Computed values

cubic Cu1 Ni1 P1 (space group F-43m, #216)
functional: SOGGA
volume: 12.2 Å³/atom

KSnH (space group Ama2)
functional: r²SCAN
mh* (harmonic average over directions): 0.486 mₑ

rutile-type RuO2, under biaxial strain of -2.25% in the (001) plane, other dimensions fixed
functional: PBEsol
lowest ω_opt(Γ) (< 0 if imaginary): 148.6 1/cm

HfNbSn2S4Se4 (space group P-1)
functional: rev-vdW-DF2
density of states N(E) averaged over approximately EF ± 0.4 eV: 0.280 states/eV per atom